First-principles data

a regular Si-O bond near the interface of SiO2 on the polar faces of Al0.25Ga0.75N (1.6 Å into the amorphous SiO2 from interface 1, the metal face, (0001), of Al0.25Ga0.75N against SiO2, total charge 0, reaction: Si-O + H2 → Si-H + H-O) was studied in r2SCAN (remark: one path at one site in one model; may include a change elsewhere in the stack; only H's modes are counted, with one too many at the saddle; not checked against measurements), where its zero-point energy correction to the forward activation energy, with hydrogen equals 0.079 eV, its forward-barrier shift from zero-point motion with deuterium equals 0.056 eV, its change in reverse barrier height due to zero-point energy, H case equals -0.075 eV, its ΔE<sub>ZPE</sub>,rev (D) equals -0.053 eV, its zero-point vibrational energy (ZPVE) correction to the energy of reaction, with H equals 0.155 eV and its ZPE(final state) − ZPE(initial state), D isotope equals 0.109 eV.
Within optB88-vdW//rev-vdW-DF2, CH2CCHCCH adsorbed on Al/Ir-terminated IrAl(110) (remark: the same calculation in rev-vdW-DF2 missed its lab check on binding energies) is found to have a harmonic Gibbs free energy of adsorption at 10 Pa and 200 °C of -1.78 eV, a harmonic Gibbs free energy of adsorption at 10 Pa and 300 °C of -1.45 eV and a harmonic Gibbs free energy of adsorption at 10 Pa and 400 °C of -1.12 eV.
Within PBEsol, rutile TiO<sub>2</sub> codoped with 1 Al_Ti and 1 Ta_Ti per 8 f.u. (most stable configuration found, (001)-oriented film, -2% in-plane biaxial strain, Cm symmetry, axes of the ideal rutile cell, a ≤ b, monodomain, fixed strain, 0 K) (remark: the same calculation in r2SCAN+rVV10 missed its lab check; the cell is polar, so this may be a frozen ferroelectric's response; r2SCAN+rVV10 missed a lab check of how strain shifts anatase's soft mode; undoped rutile TiO2 comes out much too soft) is found to have an induced OOP polarization at 1 MV/cm (dielectrically softer sense) of 8.93 μC cm⁻² and a stored energy density at an out-of-plane field of 1 MV/cm in the softer direction of 4.45 J/cm³.
A surface O atom (bonded to 2 Hf; accepting an H bond from O; 0.3 Å below the surface's top heavy atom; one of 4 alike) of hydroxylated monoclinic HfO2(001), with 7.6 bridging OH per nm² was studied in r2SCAN+rVV10, where its minimum O–Hf bond length equals 1.96 Å, its largest bonded O–Hf distance equals 2.01 Å and its acceptor···H separation in the H bond accepted from O–H equals 1.97 Å.
Within rev-vdW-DF2, the band of the antisymmetric P-H stretch of PH2 bonded to Ge (one mode per cell) at the reacting site after the step PH3(g) → PH2* + H* (at two bonded surface atoms (bare Ge and bare Ge)) on otherwise H-passivated (110) surface of Ge (A<sub>cell</sub> = 1.4 nm²) (remark: the product may have lower forms) is found to have a mean bond distance of the stretching bonds of 1.431 Å.
gaseous Ru(allyl)2(cod)⁺ (doublet, cation of: bis(allyl)(1,5-cyclooctadiene)ruthenium) was studied in ωB97X-D3(BJ), where its smallest ruthenium–carbon internuclear separation (central atom to ligand) equals 2.172 Å, its longest centre–ligand distance r<sub>max</sub>(Ru–C) equals 2.427 Å, its allyl-Ru-allyl angle equals 102 degrees, its smallest allyl-Ru-cod angle equals 127 degrees and its largest allyl-Ru-cod angle equals 131 degrees.
Within r2SCAN ΔSCF on r2SCAN+rVV10 geometries, an O atom (in a molecule with no bond to the surface; bonded to C; accepting 2 H bonds from O) of intact adsorbed MeCHO on α-cristobalite SiO2(101) with 4.9 single silanols per nm² (coverage 0.61 per nm²) (remark: its lab check passed, but had no case like this; at best metastable, as a reacted form is lower; less sure, as electrons probably drifted into a level that the hole pulls down) is found to have a BE(O 1s) relative to E<sub>vac</sub> of the surface prior to adsorption (single-line experimental calibration) of 538.90 eV, an O 1s relative binding energy (substrate line set to zero) of 0.93 eV and a relaxation contribution to the O 1s chemical shift with respect to the substrate peak of 0.08 eV.
Within PBEsol on r2SCAN+rVV10 geometries, a ferroelectric Pca2_1 Hf<sub>0.5</sub>Zr<sub>0.5</sub>O<sub>2</sub>(001) film sandwiched between Mo(110) electrodes under short-circuit conditions (8 cation planes thick, ordered alloy, bcc Mo strained to fit the film, abrupt single-domain model, polarization counted from cubic fluorite, with Y in place of all the outermost cations and 1/2 O removed for each outermost cation at its top interface) (remark: not checked against measurements; such voltages were far off in lab checks, mostly with the wrong sign) is found to have a V<sub>bi</sub> at D = 0 (top electron barrier minus bottom) of 0.71 V.